At the G0W0@r2SCAN, with spin-orbit coupling where it matters, averaged at 300 K, over all directions level, titanium tin oxide (TiSn2O6) [P42/mnm, tetragonal] shows a G0W0 avg. electron mass m* of 1.046 m_e.

At the G0W0@HSE06, with spin-orbit coupling where it matters, averaged at 300 K, over all directions level, bismuth indium oxide (BiInO4) [P2/c, monoclinic] (start: HSE06, carriers: electrons) shows a G0W0 avg. electron mass m* of 0.17 m_e.

According to G0W0@r2SCAN, with spin-orbit coupling where it matters, averaged at 300 K, over all directions, tetragonal perovskite PbTiO3 has a G0W0 avg. electron mass m* of 1.09 m_e.

At the G0W0@r2SCAN, with spin-orbit coupling where it matters, averaged at 300 K, over all directions level, Ag3SbS4 [Pmn21, orthorhombic] shows a G0W0 avg. electron mass m* of 0.167 m_e.

According to G0W0@r2SCAN, with spin-orbit coupling where it matters, averaged at 300 K, over all directions, scandium titanium oxide (Sc2TiO5) [Cmcm, orthorhombic] has a G0W0 avg. electron mass m* of 4.67 m_e.

According to G0W0@r2SCAN, with spin-orbit coupling where it matters, averaged at 300 K, over all directions, indium tin telluride (In4SnTe7) [Pc, monoclinic] (start: r²SCAN, carriers: electrons) has a G0W0 avg. electron mass m* of 0.32 m_e.

At the G0W0@r2SCAN, with spin-orbit coupling where it matters, averaged at 300 K, over all directions level, Zn2GeSiP4 [I-4, tetragonal] shows a G0W0 avg. electron mass m* of 0.697 m_e.

At the G0W0@r2SCAN, with spin-orbit coupling where it matters, averaged at 300 K, over all directions level, strontium niobium oxide (SrNb6O16) [Amm2, orthorhombic] shows a G0W0 avg. electron mass m* of 0.793 m_e.

According to G0W0@r2SCAN, with spin-orbit coupling where it matters, averaged at 300 K, over all directions, chalcopyrite ZnSiAs2 [I-42d, tetragonal] has a G0W0 avg. electron mass m* of 0.357 m_e.

At the G0W0@r2SCAN, with spin-orbit coupling where it matters, averaged at 300 K, over all directions level, strontium yttrium silver selenide (Sr2YAg5Se6) [C2/m, monoclinic] (start: r²SCAN, carriers: electrons) shows a G0W0 avg. electron mass m* of 0.22 m_e.

According to G0W0@r2SCAN, with spin-orbit coupling where it matters, averaged at 300 K, over all directions, orthorhombic AgInS2 has a G0W0 avg. electron mass m* of 0.166 m_e.

At the G0W0@r2SCAN, with spin-orbit coupling where it matters, averaged at 300 K, over all directions level, barium yttrium oxide (BaY2O4) [Pnma, orthorhombic] (start: r²SCAN, carriers: electrons) shows a G0W0 avg. electron mass m* of 0.65 m_e.

At the G0W0@r2SCAN, with spin-orbit coupling where it matters, averaged at 300 K, over all directions level, titanium tin oxide (TiSnO4) [Cmm2, orthorhombic] shows a G0W0 avg. electron mass m* of 0.76 m_e.